We ran r²SCAN on LiAlH4 (space group I41/a) and found that its theoretical gravimetric H2 release capacity is 10.62 %.